First-principles data

Zr2Ti3N5 (space group R-3m), -1.5% isotropic strain within the (0001) plane
functional: DFT (PBEsol)
density of states N(E) averaged over approximately EF ± 0.2 eV: 0.384 states/eV per atom
total energy per atom referenced to zero strain: 7.116 meV atom⁻¹
average in-plane stress (tensile positive): -7.311 GPa

TiTaSiGe (space group Pmmm), -1.5% isotropic strain within the (001) plane
functional: DFT (PBEsol)
longest Si–X distance (X = first-shell neighbor): 2.996 Å
strain along the (001) plane normal: 1.517 %